Computed values

crystal	space group	system	functional	remark	result	experiment
TaW$_4$Co$_4$	I4/mmm, No. 139	-	r²SCAN	-	density of electronic states g(E) within roughly 0.2 eV on either side of the Fermi level 1.298 states/eV per atom	-
Ni4In3Sn2Sb	P3m1	-	vdW-DF-C09	-	density of electronic states g(E) within roughly 0.2 eV on either side of the Fermi level 0.386 states/eV per atom	-
HfMnCoPt	Pmmm	+0.5% biaxial strain in the (001) plane	r²SCAN	-	density of electronic states g(E) within roughly 0.2 eV on either side of the Fermi level 0.427 states/eV per atom; average electron speed at the Fermi level 4.241 10⁵ m/s; spin polarisation near the Fermi level -70.36 %; maximum spin magnetic moment on a single atom 3.607 μ_B	-
H2Hg2O3	P-3m1	-	LDA	-	density of electronic states g(E) within roughly 0.2 eV on either side of the Fermi level 0.285 states/eV per atom; elastic constant C$_{11}$ 112.5 GPa; elastic constant C$_{12}$ 72.62 GPa; elastic constant C$_{13}$ 53.79 GPa; elastic constant C$_{33}$ 107.7 GPa; elastic constant C$_{44}$ -1.34 GPa	-
Ag$_2$Cd$_3$Sn	C2/m, No. 12	lattice parameters set to Ag$_2$In$_3$Sn values	GGA-PBEsol	-	density of electronic states g(E) within roughly 0.2 eV on either side of the Fermi level 0.331 states/eV per atom	-
Ni$_2$Cu	P$\bar{3}$m1, No. 164	+1.5% (0001) biaxial strain, out-of-plane dimension fixed	LDA (VWN)	-	density of electronic states g(E) within roughly 0.2 eV on either side of the Fermi level 1.419 states/eV per atom; average electron speed at the Fermi level 2.362 10⁵ m/s; spin polarisation near the Fermi level -67.51 %; maximum spin magnetic moment on a single atom 0.457 μ_B	-
CuAl$_8$	I4/mmm, No. 139	-	BEEF-vdW	-	density of electronic states g(E) within roughly 0.2 eV on either side of the Fermi level 0.329 states/eV per atom	-
SnTaMoS$_6$	P3m1, No. 156	-	SOGGA	-	density of electronic states g(E) within roughly 0.2 eV on either side of the Fermi level 0.340 states/eV per atom	-
Cu$_7$PtAu	Imm2, No. 44	biaxial ε$_∥$ = +2.4%, (100) plane	SCAN+rVV10	-	density of electronic states g(E) within roughly 0.2 eV on either side of the Fermi level 0.336 states/eV per atom	-
CuSiS$_2$Se	C2/m, No. 12	biaxial ε$_∥$ = +2.4%, (001) plane	r2SCAN+rVV10	-	density of electronic states g(E) within roughly 0.2 eV on either side of the Fermi level 0.627 states/eV per atom	-
YPt$_2$Ge$_2$	P4/nmm, No. 129	-	optB86b-vdW	-	density of electronic states g(E) within roughly 0.2 eV on either side of the Fermi level 0.511 states/eV per atom	-
La$_2$Ir$_2$Ag	Cmmm, No. 65	-	GGA-PBEsol	-	density of electronic states g(E) within roughly 0.2 eV on either side of the Fermi level 0.580 states/eV per atom	-
BAl$_3$Sb$_2$As$_2$	Cmm2, No. 35	-	rev-vdW-DF2	-	density of electronic states g(E) within roughly 0.2 eV on either side of the Fermi level 0.024 states/eV per atom	-
CaPdPO$_6$	P312, No. 149	biaxial ε$_∥$ = -1.2%, (0001) plane	TM	doubtful: the average over energy may be far from the value at the Fermi level itself, and can even change the other way	density of electronic states g(E) within roughly 0.2 eV on either side of the Fermi level 0.676 states/eV per atom	-
γ-MnS	P63mc	at 6 GPa	r²SCAN	not the ground state	density of electronic states g(E) within roughly 0.2 eV on either side of the Fermi level 0.801 states/eV per atom; average electron speed at the Fermi level 2.880 10⁵ m/s; spin polarisation near the Fermi level -36.67 %; maximum spin magnetic moment on a single atom 2.226 μ_B	MnS (wurtzite, P63mc) at ambient pressure: ordered moment = 5 μB (for Mn)
Cu$_2$Nb$_2$SeS$_5$	Cm, No. 8	-	r²SCAN	-	density of electronic states g(E) within roughly 0.2 eV on either side of the Fermi level 0.058 states/eV per atom	-
CaCu5-type lanthanum pentanickel	-	-	GGA-PBEsol	-	density of electronic states g(E) within roughly 0.2 eV on either side of the Fermi level 1.060 states/eV per atom; spin polarisation near the Fermi level -22.22 %; maximum spin magnetic moment on a single atom 0.315 μ_B	-
Hf$_3$IrPdIn$_3$	P$\bar{6}$, No. 174	-	GGA-PBEsol	-	density of electronic states g(E) within roughly 0.2 eV on either side of the Fermi level 0.397 states/eV per atom	-
Ti$_3$S$_4$Te$_2$	P$\bar{3}$m1, No. 164	biaxial ε$_∥$ = -0.75%, (0001) plane	mBEEF	-	density of electronic states g(E) within roughly 0.2 eV on either side of the Fermi level 0.357 states/eV per atom	-
MgYPd$_5$AsP	P4mm, No. 99	-	rSCAN	-	density of electronic states g(E) within roughly 0.2 eV on either side of the Fermi level 0.235 states/eV per atom	-
BaCdO$_2$	P4/mmm, No. 123	-	r²SCAN	-	density of electronic states g(E) within roughly 0.2 eV on either side of the Fermi level 0.159 states/eV per atom; average electron speed at the Fermi level 2.499 10⁵ m/s; Voigt–Reuss–Hill shear modulus 41.78 GPa; Young's modulus E in the Hill approximation 109.0 GPa; elastic constant C$_{11}$ 140.3 GPa; elastic constant C$_{12}$ 73.49 GPa	-
Bi2AsSeCl	I-4m2	at 2 GPa	LDA	-	density of electronic states g(E) within roughly 0.2 eV on either side of the Fermi level 0.149 states/eV per atom	-
NbSi	Cmmm, No. 65	-	optB88-vdW	-	density of electronic states g(E) within roughly 0.2 eV on either side of the Fermi level 0.551 states/eV per atom; average electron speed at the Fermi level 6.849 10⁵ m/s	-
Li$_7$Cu	Cmmm, No. 65	-	r²SCAN	-	density of electronic states g(E) within roughly 0.2 eV on either side of the Fermi level 0.347 states/eV per atom	-
Hf$_2$FeZn	P4/mmm, No. 123	-	rSCAN	-	density of electronic states g(E) within roughly 0.2 eV on either side of the Fermi level 0.563 states/eV per atom; average electron speed at the Fermi level 3.475 10⁵ m/s; spin polarisation near the Fermi level 5.23 %; maximum spin magnetic moment on a single atom 1.395 μ_B	-
Ga3As2Sb	Immm	-	rev-vdW-DF2	-	density of electronic states g(E) within roughly 0.2 eV on either side of the Fermi level 0.507 states/eV per atom	-
Ti$_3$Ru	Fm$\bar{3}$m, No. 225	-	r²SCAN	-	density of electronic states g(E) within roughly 0.2 eV on either side of the Fermi level 0.690 states/eV per atom; average electron speed at the Fermi level 4.211 10⁵ m/s; spin polarisation near the Fermi level 2.98 %; maximum spin magnetic moment on a single atom 1.237 μ_B	-
V$_3$Ru$_2$	P4/mmm, No. 123	+2% (110) biaxial strain, out-of-plane dimension fixed	MVS	-	density of electronic states g(E) within roughly 0.2 eV on either side of the Fermi level 1.207 states/eV per atom	-
Ba$_6$MgPbO$_2$	Fm$\bar{3}$m, No. 225	+2% (001) biaxial strain, out-of-plane dimension fixed	r²SCAN	-	density of electronic states g(E) within roughly 0.2 eV on either side of the Fermi level 0.888 states/eV per atom; energy relative to the unstrained structure 5.972 meV atom⁻¹; mean in-plane stress σ$_∥$ (positive = tensile) 1.313 GPa	-
TiAu2	P6/mmm	-	GGA-PBEsol	-	density of electronic states g(E) within roughly 0.2 eV on either side of the Fermi level 0.687 states/eV per atom; average electron speed at the Fermi level 4.371 10⁵ m/s; Voigt–Reuss–Hill shear modulus 42.65 GPa; Young's modulus E in the Hill approximation 118.3 GPa; elastic constant C$_{11}$ 268.4 GPa; elastic constant C$_{12}$ 199.3 GPa	-
MoCu	Pmma	-	OFR2	-	density of electronic states g(E) within roughly 0.2 eV on either side of the Fermi level 0.718 states/eV per atom; average electron speed at the Fermi level 3.818 10⁵ m/s	-
Sc$_2$RuAlO$_6$	R$\bar{3}$, No. 148	-	WC	-	density of electronic states g(E) within roughly 0.2 eV on either side of the Fermi level 0.568 states/eV per atom; spin polarisation near the Fermi level -96.26 %; maximum spin magnetic moment on a single atom 0.731 μ_B	-